Computed values

| formula | symmetry | method | result |
|---|---|---|---|
| CaYAl6 | Pmm2 | r2SCAN meta-GGA | mean Bader effective charge QB of Ca 1.27 e; mean Bader effective charge QB of Y 1.43 e; mean Bader effective charge QB of Al -0.45 e |
| Ba2InSnO6 | Fm-3m, No. 225 | r2SCAN meta-GGA | mean Bader effective charge QB of Ba 1.59 e; mean Bader effective charge QB of In 2.01 e; mean Bader effective charge QB of Sn 2.57 e; mean Bader effective charge QB of O -1.29 e |
| C12H10O2S2 | P21/c | r2SCAN+rVV10 | mean Bader effective charge QB of C 0.07 e; mean Bader effective charge QB of H 0.09 e; mean Bader effective charge QB of O -1.20 e; mean Bader effective charge QB of S 0.33 e |
| LaFeGa4 | Pmma, No. 51 | r2SCAN meta-GGA | mean Bader effective charge QB of La 1.37 e; mean Bader effective charge QB of Fe -0.34 e; mean Bader effective charge QB of Ga -0.26 e |
| YSc2ZrN4 | R3m, No. 160 | r2SCAN meta-GGA | mean Bader effective charge QB of Y 1.85 e; mean Bader effective charge QB of Sc 1.86 e; mean Bader effective charge QB of Zr 2.13 e; mean Bader effective charge QB of N -1.93 e |
| Zn2InO2(PO4) | C2/c, No. 15 | r2SCAN meta-GGA | mean Bader effective charge QB of Zn 1.37 e; mean Bader effective charge QB of In 2.02 e; mean Bader effective charge QB of P 3.88 e; mean Bader effective charge QB of O -1.44 e |
| MnRu3Al2 | Cmmm | r2SCAN meta-GGA | mean Bader effective charge QB of Mn 0.72 e; mean Bader effective charge QB of Ru -1.59 e; mean Bader effective charge QB of Al 2.03 e |
| PbCd2MnCl8 | P2/m, No. 10 | r2SCAN+U+rVV10 | mean Bader effective charge QB of Pb 1.35 e; mean Bader effective charge QB of Cd 1.25 e; mean Bader effective charge QB of Mn 1.47 e; mean Bader effective charge QB of Cl -0.66 e |